First-principles data

With r²SCAN, we obtain for D022 Ni₃V a resistivity times mean free path, ρλ (along c) of 11.35 10⁻¹⁶ Ω m².
Calculations on TiSiC2 [P63mc] with PBEsol yield a hole mass (harmonic mean over directions) of 0.735 m_e, a shear modulus (Hill average) of 76.10 GPa, a Young's modulus (Hill average) of 200.9 GPa, an elastic constant C11 of 342.8 GPa and an elastic constant C12 of 124.7 GPa.
Calculations on Li₂Cd₂PBi [No. 160] with HSE06 yield a density of states within about 0.2 eV of the Fermi level of 0.017 states/eV per atom.
With r²SCAN, we obtain for ZnHg₂Sn₂S₅ [No. 119] a formation energy of -0.32 eV per atom.
Calculations on BaTa2As2O11 [R-3m] (+2.4% biaxial strain in the (11-20) plane, other dimensions held) with r²SCAN (remark: doubtful: two programs disagree under PBEsol) yield a shortest distance from O to its first shell of neighbours of 1.653 Å.
With r²SCAN, we obtain for InGaAl2Sb4 [P-42m] (remark: without LO-TO splitting) a highest zone-center phonon frequency of 318 cm⁻¹.
With PBEsol, we obtain for VTa₅CN₂ [No. 156] a formation energy of -0.85 eV per atom.
With r²SCAN, we obtain for GaPd [No. 62] (remark: doubtful: it relaxed to a cell whose proportions differ from the given one's by over 8%; without LO-TO splitting) a highest zone-center phonon frequency of 213 cm⁻¹.
Calculations on Fe3GaAl2 [P4/mmm] with HSE06 (remark: doubtful: it relaxed to a cell whose proportions differ from the given one's by over 8%) yield a calculated band gap of 0.00 eV.
Calculations on BeZn4SSe4 [R3m] with r²SCAN yield a hole mass (harmonic mean over directions) of 0.374 m_e.
Calculations on Pb₂SnSiO₈ [No. 65] with r²SCAN yield a volume of 11.8 Å³ per atom.
Calculations on Ga₂Ni₂MgLa [No. 164] (external pressure of 6 GPa) with PBEsol yield a density of states within about 0.2 eV of the Fermi level of 0.587 states/eV per atom.
With WC, we obtain for Sn₂AuNi₃ [No. 191] (with the lattice vectors of Ni₃InSn₂) a net magnetic moment of 0.00 μB per atom.
Calculations on HgSn₂PbTe₄ [No. 10] with PBEsol yield a bulk modulus of 47 GPa.
Calculations on H₆S₂IBr [No. 160] with rev-vdW-DF2 yield a shear modulus (Hill average) of 7.57 GPa, a Young's modulus (Hill average) of 19.20 GPa, an elastic constant C11 of 35.13 GPa, an elastic constant C12 of 11.99 GPa, an elastic constant C13 of 11.02 GPa and an elastic constant C33 of 10.99 GPa.
Calculations on PdLi₅ [No. 189] with vdW-DF3-opt2 yield a volume of 15.7 Å³ per atom.
Calculations on WBi₆O₁₂ [No. 148] (under +1.5% shear between [1-100] and [11-20]) with LDA yield a calculated band gap of 2.29 eV.
With rigid-ion Morse (force field), we obtain for AlScO₃ [No. 11] (remark: without LO-TO splitting) a highest zone-center phonon frequency of 858 cm⁻¹.
Calculations on LuInTe2 [R3m] with PET-OMAD-S (machine-learned potential) yield an elastic constant C44 of 24.67 GPa, a Poisson's ratio (Hill average) of 0.286, a longitudinal speed of sound in a polycrystal of 2.583 km/s, a transverse speed of sound in a polycrystal of 1.413 km/s and an elastic Debye temperature of 149.4 K.
With rSCAN, we obtain for SnMnNa₂Cl₆ [No. 146] (with the lattice vectors of Na₂MnSnBr₆) a largest spin moment on one atom of 4.543 μB.
Calculations on B₃N₂As [No. 156] (external pressure of 2 GPa) with r²SCAN yield a resistivity at 300 K of 25.1 μΩ cm.
With BEEF-vdW, we obtain for Ga₂InP₂As [No. 119] (biaxially strained by +1.2% in the (001) plane) a calculated smallest direct gap of 0.424 eV.
Calculations on LuLaPS [No. 160] with PBEsol yield an elastic constant C13 of 68.34 GPa, an elastic constant C33 of 138.2 GPa, an elastic constant C44 of 78.01 GPa, a Drude plasma energy (mean over directions) of 4.797 eV, a Drude plasma energy (in the basal plane) of 4.699 eV and a Drude plasma energy (along c) of 4.987 eV.
Calculations on InAu₂Ni [No. 123] with LDA yield a density of states within about 0.2 eV of the Fermi level of 0.600 states/eV per atom and a mean Fermi velocity of 5.615 10⁵ m/s.
Calculations on Y₃PTe₂ [No. 164] with PBEsol (remark: without LO-TO splitting) yield a highest zone-center phonon frequency of 303 cm⁻¹.
With PBEsol, we obtain for W [Pm-3n] (+2.4% biaxial strain in the (110) plane, other dimensions held) a lowest optical phonon at the zone centre (negative if imaginary) of 88.91 cm⁻¹.
Calculations on NaKS [No. 129] with r²SCAN yield a calculated smallest direct gap of 3.022 eV.
With r²SCAN, we obtain for Rb2PdClF2Br [Amm2] a calculated band gap of 1.62 eV.
Calculations on Sn₂Ge₃ [No. 160] with r²SCAN yield a density of states within about 0.4 eV of the Fermi level of 0.056 states/eV per atom and a highest zone-centre vibration of the computed cell of 265.2 cm⁻¹.
With LDA, we obtain for RuCa₂N₂ [No. 139] a formation energy of -0.80 eV per atom.
With HSE06, we obtain for AgLaMgP₂ [No. 8] a volume of 22.0 Å³ per atom.
Calculations on V₂SSe₂Te [No. 156] with r2SCAN+D3(BJ) yield a density of states within about 0.2 eV of the Fermi level of 0.549 states/eV per atom, a spin polarisation near the Fermi level of 79.02 % and a largest spin moment on one atom of 1.422 μB.